First-principles data

Calculations on an indium-on-bismuth substitution in tellurobismuthite (Bi2Te3) with DFT-HSE06 (remark: spin-orbit coupling matters here, and is left out; a charge may not be stable; this method missed its lab check) yield a (0/−) CTL above the VBM of 0.84 eV, a (0/−) CTL below the CBM of 0.03 eV, a (−/2−) CTL above the VBM of 0.86 eV and a (−/2−) CTL below the CBM of 0.00 eV. Calculations on a C atom (bonded to H and 2 C, and to N of the surface) of intact adsorbed RuCp2 on pristine β-Si3N4(0001) (coverage 0.67 per nm²) with HSE06 ΔSCF on r2SCAN+rVV10 geometries (remark: not checked against measurements; the surface is metastable, as it has a lower form; partly dissociated, with a bond stretched by over 18%) yield a core-level C 1s binding-energy shift (relative to C bonded to H, 2 C and Ru in gaseous RuCp2) of 1.27 eV. Calculations on a vanadium-on-silicon substitution in beta-SiC (net spin 0 μB at charge +1 and 1 μB at charge 0) with r2SCAN + one-dimensional multiphonon theory with HSE06 coupling (remark: other routes probably dominate; such values missed their lab check badly, and real capture can be far faster) yield an electron capture cross-section σ_n at 300 K via direct multiphonon emission, defect charge q = +1 before capture of 8.2e-22 cm² and a direct nonradiative multiphonon hole capture cross section at T = 300 K, initial charge state 0 of 2.5e-23 cm². Calculations on interstitially incorporated Re in amorphous Ti37Al27C36 (relaxed from the largest voids, mean over sites) with PBEsol on r2SCAN geometries (remark: not checked against measurements; a learned potential made the glass; an estimate, as the glass settled further at some sites) yield a solution energy relative to bulk Re of 0.06 eV. With RPBE//r2SCAN+rVV10, we obtain for the reaction Zr* + 4 F* + 4 Htfac(g) → Zr vacancy + Zr(tfac)4(g) + 4 HF(g) (tfac = trifluoroacetylacetonate) at a top Zr atom (originally bonded to 6 F) on (100) face of β-ZrF4 (1.54 nm² cell) (remark: r2SCAN+rVV10 missed its lab check on which materials etch) an overall ΔE per removed atom of 2.39 eV. With DFT-HSE06, we obtain for the complex formed by a silicon-on-indium substitution and a hydrogen interstitial in cubic InP (F-43m) (charge +1, spin 1/2, about C3v symmetry, nucleus: H with 1 P at 1.58 Å and 1 Si at 1.75 Å, part of the defect, 1.58 Å from the atom with the most spin) (remark: this charge is never the stable one) a ¹H isotropic hyperfine coupling constant of -85.3 MHz, a ¹H dipolar hyperfine coupling T (A∥ = a_iso + 2T) of 26.9 MHz, a local spin population from Voronoi analysis of 0.149 electrons, a net s-electron spin within the atom's projector augmented-wave sphere of -0.021 electrons and a p-projected spin magnetization within the atom's PAW sphere of 0.014 electrons. Calculations on the band of the antisymmetric P-H stretch of PH2 bonded to P (one mode per cell) at the reacting site after the step PH3(g) + H* → PH2* + H2(g) (at a surface P atom; with one H on each dimer) on In0.5Ga0.5P(001)-2x2 covered with H (1.3 nm² cell) with DFT-PBEsol (remark: not checked against measurements; the product may have lower forms) yield an infrared intensity I_⊥ (per cell, field perpendicular to the surface plane) of 1.1 km/mol. With r2SCAN+rVV10 on rev-vdW-DF2 geometries, we obtain for an ordered monolayer of the carboxylic acid C7H6O2 (R-COOH → RCOO* + ½ H2, R = phenyl) on Pt(111) (clean surface) (4.28 molecules per nm², 2 per cell) (remark: this kind of calculation missed its lab check; such changes were mostly too negative) a WF shift vs. uncoated substrate of -2.25 eV. Calculations on an O atom (of a hydroxyl; neighbours Zn at 1.94 Å (which has 4 O), In at 2.29 Å (5 O), In at 2.33 Å (6 O); H at 0.969 Å; 0.97 Å from the defect) at interstitial H (charge +1; as a hydroxyl; nearest metals Zn at 2.3 Å, Zn at 2.5 Å, In at 2.6 Å, In at 2.8 Å and In at 2.8 Å) in amorphous 3:1:1 indium-gallium-zinc oxide with r2SCAN ΔSCF (remark: a learned potential made the glass; includes a lasting rearrangement of the glass; without the cell's charged background, about 0.2 eV higher per unit of positive charge) yield an O 1s chemical shift in binding energy, referenced to the average of all O sites in the defect-free film of 1.32 eV. With r2SCAN+rVV10//rev-vdW-DF2, we obtain for the reaction SiC(CH3)(NCH3)2* → Me-amd* + Si* on Ni/Si-terminated NiSi(010) (axes b < a < c) (Me-amd: N,N'-dimethylacetamidinate) (remark: not checked against measurements; the surface itself rearranges; a pose that displaces a surface atom is lower) a ΔE_rxn (species adsorbed separately) of -1.14 eV. Calculations on an ordered monolayer of the sulfonic acid C4H10O3S (R-SO3H → RSO3* + ½ H2, R = butyl) on Ag(111) (clean surface) with r2SCAN+rVV10 on rev-vdW-DF2 geometries (remark: this kind of calculation missed its lab check) yield a grafting density σ with minimum energy per molecule (σ = 3.47, 3.97 or 4.63) of 3.97 molecules/nm². Calculations on the gas-phase ligand-exchange reaction NiCl2 + Zn(C2H5)2 → Ni(C2H5)Cl + Zn(C2H5)Cl with PBE0-D3(BJ)//ωB97X-D3(BJ) (remark: not checked against measurements) yield an enthalpy of reaction at 298 K of -13.2 kJ/mol. Calculations on one impact of a neutral 25 eV Ar atom on bare a-InGaZnO4 surface (incident along the normal, on a line that passes 0.86 Å from O 2.0 Å below the top and 1.02 Å from Zn 2.0 Å below the top, slab at 0 K, depths below the host's highest atom, negative above it) with r2SCAN molecular dynamics (remark: one trajectory, not a mean; a learned potential made the glass) yield a slab KE at t = 70.7 fs of 11.40 eV, a slab KE at t = 88.7 fs of 11.22 eV, a slab KE at t = 106.7 fs of 9.31 eV, a slab KE at t = 124.7 fs of 8.56 eV, a slab KE at t = 142.5 fs of 9.06 eV and a slab KE at t = 184.5 fs of 7.64 eV. Calculations on gaseous SiMe3(NEt2) (name: (diethylamino)trimethylsilane) with G0W0@ωB97X-D3(BJ)//ωB97X-D3(BJ) (remark: not checked against measurements) yield a BE of occupied level 15 (levels counted from the highest, degeneracies grouped) of 20.7 eV, a BE of occupied level 16 (levels counted from the highest, degeneracies grouped) of 21.9 eV, a BE of occupied level 17 (levels counted from the highest, degeneracies grouped) of 22.6 eV, a BE of occupied level 18 (levels counted from the highest, degeneracies grouped) of 23.0 eV, a BE of occupied level 19 (levels counted from the highest, degeneracies grouped) of 24.2 eV and a BE of occupied level 20 (levels counted from the highest, degeneracies grouped) of 27.5 eV. With r2SCAN+rVV10, we obtain for the ligand transfer O* + SiF4 → O-SiF3* + F*, which hands F to a top Mg atom (originally bonded to 5 O) on bare (100) facet of MgO (1.41 nm² cell) (remark: includes a rearrangement of the surface) a ZPE correction to the reaction energy (separated reactants → product) of 0.03 eV. Calculations on C on O's site next to La on Hf's site in HfO2 (Pca21) (charge +1, at a 4-fold site of O, C1 symmetry, local vibrational mode: the only one) with DFT-r2SCAN yield a kinetic energy distribution (KED) fraction for the C atom in the defect of 0.66, a fraction of the mode's kinetic energy on one O atom 1.51 Å from the defect C atom of 0.15 and a fraction of the mode's kinetic energy on one O atom 1.50 Å from the defect C atom of 0.14. With r2SCAN+rVV10, we obtain for a surface Al atom (bonded to F and 4 O, and to As of the adsorbate; 1.8 Å below the adsorbate-free surface's top heavy atom) beside intact adsorbed AsH3 on amorphous Al2O3 with 7.2 F per nm² (coverage 0.90 per nm²) (remark: one small patch, and a learned potential made the glass; the surface is metastable, as it has a lower form) a r(Al-F) of 1.82 Å, a minimum bond distance r_min(Al–O) of 1.83 Å, a largest bonded Al–O distance of 2.03 Å and a surface–adsorbate Al–As bond length of 2.66 Å. Calculations on a potassium-on-magnesium substitution in normal spinel MgAl2O4 with DD-RSH-CAM (remark: this method missed its lab check on levels) yield a luminescence band width at 300 K for capture of an electron by the defect with charge 0 of 0.88 eV. Calculations on an In atom (bonded to 5 O; to 6 O without the defect; 3.52 Å from the defect) at interstitial H (charge -1; as a hydroxyl; nearest metals Zn at 2.5 Å, In at 2.6 Å, In at 2.8 Å, Zn at 2.8 Å and In at 3.5 Å) in amorphous In-Zn oxide (In:Zn = 1:1) with LAK on r2SCAN geometries (remark: such values missed their lab check, which had only other elements; a learned potential made the glass; it may ionize in a larger cell; metals trap two of the electrons, and in HSE06 such forms are almost never as stable as charge +1; includes a lasting rearrangement of the glass) yield a C_Q (e²qQ/h) of ¹¹⁵In of -199 MHz. Calculations on the ligand transfer F* + Sn(acac)2 → acac* + SnF(acac), which hands acac to the added Zn atom (originally bonded to 5 F) on ZnF2(110) with a single extra ZnF2 formula unit (1.65 nm² cell) with HSE06-D3(BJ)//r2SCAN+rVV10 (remark: not checked against measurements) yield an energy of the most stable bound state found, relative to the separated reactants of -2.96 eV and a ΔE (most strongly bound state found → separated products) of 1.79 eV. Calculations on NiSi2 (Fm-3m) (fluorite-type structure, in shear on (111) along [11-2], other stresses relaxed) with DFT-r2SCAN (remark: not checked against measurements) yield an engineering shear strain at peak shear stress of 23.8 %. Calculations on the reaction Si-N + HCl → Si-Cl + H-N of one molecule with one Si-N bond in a-SiCN:H with 21 at.% H (modeled as Si46N32C26H28) (at one 1.71 Å bond picked for a low transition state and as typical, with the attacked Si bonded to 1 H and 3 N, and the leaving N to 1 H and 2 Si at angles of 92° and 131° to the bond) with rev-vdW-DF2 on r2SCAN+rVV10 geometries (remark: barely checked against measurements; the glass is a bond-switching model; this glass's gap and easiest reactions may be those of defects; probably about 0.2 eV too low, to judge by coupled cluster on molecules; the highest of 2 saddles; the attacked bond doesn't fully break) yield an E_TS (vs. free gas + empty glass) of -0.39 eV and a barrier to reaction from the molecule's energetically most favourable state beside the bond of 0.20 eV. With HSE06 ΔSCF on r2SCAN+rVV10 geometries, we obtain for a Zn atom (in C2H5Zn; bonded to C, and to 2 O of the surface) of the adsorbed product of the step O-H* + ZnEt2 → O-ZnEt* + C2H6 on SnO2(110) (rutile), hydroxylated, with 4.7 terminal OH/nm² and 4.7 bridging OH/nm² (coverage 0.78 per nm²) (remark: not checked against measurements; the product may have lower forms) a Zn 2p3/2 binding energy shift with respect to the Zn atom bonded to 2 C in ZnEt2 vapour of -1.12 eV. Calculations on CH2N(CH2)CH2(ads) → CH2NCH2(ads) + CH2(ads) on η2-phase CuAl(001), Al/Cu-terminated, Miller indices referred to axes b < c < a with rev-vdW-DF2 (remark: not checked against measurements) yield a ΔE_rxn (species adsorbed separately) of -0.52 eV. Calculations on an O atom (neighbours Ga at 1.93 Å (which has 4 O), Zn at 1.97 Å (4 O), In at 2.24 Å (5 O), In at 2.25 Å (4 O); 2.79 Å from the defect) at an O vacancy (charge 0; the missing O was bonded to 1 In and 2 Ga; nearest metals In at 1.1 Å, Ga at 1.5 Å, Ga at 3.2 Å, Ga at 3.3 Å and Ga at 3.4 Å) in amorphous 1:4:1 indium-gallium-zinc oxide with r2SCAN with half a core hole (remark: such values missed their lab check; a learned potential made the glass; includes a lasting rearrangement of the glass) yield an oxygen K-edge absorption threshold shift ΔE relative to the same atom in the absence of the defect of -0.29 eV and an O K-edge absorption centroid shift relative to the same atom without the defect of -0.28 eV. With LC-ωPBE-D3(BJ)/SMD//B3LYP-D4, we obtain for the aqueous Sn(OH)3-OSn(OH)3 + HF2⁻ reaction (Sn–O cleavage, SnO2 cluster model) (6 further explicit waters, etchant at 1 mol/L, a path on which the metal first binds the new group) (remark: this method missed its lab check; includes the metal's uptake of water; the metal may hold too few waters; forms with a further bridge, which can be much lower, were left out) a Gibbs energy ΔG at 25 °C of the third intermediate referenced to the separated reactants (uncleaved bond, new ligand other than water at the metal centre) of -104.5 kJ/mol and a Gibbs free energy change from the separated reactants to the product complex at 25 °C of -145.6 kJ/mol. With r2SCAN ΔSCF on r2SCAN+rVV10 geometries, we obtain for a surface N atom (bonded to 2 H, and to O of the adsorbate; donating an H bond to N; 0.7 Å above the adsorbate-free surface's top heavy atom) beside reacted O3 (split into H2NO (with NH2 from the slab, with no bond to the surface) and O2 (on Si)) on (101)-oriented α-cristobalite SiO2 with 4.9 × 10¹⁴ surface NH2 groups/cm² (coverage 0.61 per nm²) (remark: its lab check passed, but had no case like this; one of several forms of this termination; the surface is metastable, as it has a lower form; other products may be lower) a N 1s binding energy (referenced to the vacuum level of the adsorbate-free surface, calibrated to one measured line) of 405.06 eV. With RPBE//r2SCAN+rVV10, we obtain for the ligand transfer Cl* + HI → I* + HCl, which hands I to a top Cu atom (originally bonded to 3 Cl) on (110) CuCl surface (1.60 nm² cell) (remark: r2SCAN+rVV10 missed its lab check on barriers; a lower path may exist; the whole slab distorted, so it may not be the real surface) an activation barrier relative to the adsorbed state of 0.24 eV, a relative energy of the transition state, with the separated reactants as zero of 0.35 eV and a backward barrier from the adsorbed product state of 0.09 eV. Calculations on an ordered monolayer of the amine C12H27N (R-NH2 → RNH2*, R = dodecyl) on bare β-Ga2O3(010) with optB88-vdW on rev-vdW-DF2 geometries (remark: not checked against measurements; the uncoated surface has a lower, rebuilt form; a small difference, which magnifies errors; at one density or more, includes a rearrangement of the surface) yield a grafting energy per additional molecule between grafting densities of 1.46 and 2.91 nm⁻² (negative = favourable) of -2.7 eV and a grafting energy per additional molecule between grafting densities of 2.91 and 4.37 nm⁻² (negative = favourable) of -2.7 eV. With rev-vdW-DF2, we obtain for SiHI2_ad on the Si termination of tetragonal MoSi2(112) already bearing Br adatoms at an areal density of 6.5 nm⁻² (1.24 nm² cell) (remark: this method missed its lab check on clean surfaces; the surface itself rearranges; the layer rearranges into a higher form than its reference, and a lower one may exist; an adsorbed state may be short-lived; the layer has a lower arrangement that the search missed) a coverage-induced change in adsorption energy from the clean surface (positive if weaker) of 1.12 eV. Calculations on the surface reaction SiH4_ads → SiH3_ads + H_ads on Ir(211) with 14.6 × 10¹⁴ cm⁻² of preadsorbed F (1.09 nm² cell) with harmonic transition-state theory on RPBE//rev-vdW-DF2 (remark: the layer rearranges into a lower form than its reference; it may split as it lands; the layer has a lower arrangement that the search missed; counts from the reactant's rearranged layer; the top may be too high, as its layer is in a higher form than the reactant's; the barrier may be too low, as DFT didn't follow the whole path; the reactant is unbound in this method, so this means little) yield a log10(k_1/s⁻¹), forward step, T = 200 °C of -3.8, a log10(k_1/s⁻¹), forward step, T = 300 °C of -0.9 and a log10(k_1/s⁻¹), forward step, T = 400 °C of 1.1. Calculations on an orthorhombic (Pca2_1) ZrO2(001) ferroelectric capacitor with Mo(110) electrodes at zero bias (8 cation planes thick, bcc Mo strained to fit the film, abrupt single-domain model, polarization counted from cubic fluorite, with 1/2 O added for each outermost cation at its top interface, at the top electrode) with PBEsol with a finer k-mesh on r2SCAN+rVV10 geometries (remark: the same calculation in r2SCAN+rVV10 missed its lab check; includes any change in the interface's bonding) yield a change in electron barrier height on polarisation reversal (pointing away from the electrode minus towards it) of -0.13 eV.